Simulation summary

Task: estimate the DFT (PBEsol) result for trigonal Cd2HgSeTe2 (P3m1, no. 156).
Answer: lattice parameter along the a axis 4.508 Å and lattice constant c 11.01 Å

Task: estimate the DFT-LDA result for 1T-HfS2 (P-3m1, no. 164).
Answer: harmonic mean of the directional hole effective masses 0.591 m_e

Q: What does MACE-MPA-0 (machine-learned potential) give for tetragonal FeCoNi (I4mm, no. 107)?
A: The single-crystal elastic constant C44 is 106.4 GPa.

Task: estimate the DFT (PBE) result for hexagonal Ca4Sb2Se (P-6m2, no. 187) (remark: doubtful: it includes the strain energy of another functional's geometry).
Answer: formation energy -1.17 eV atom⁻¹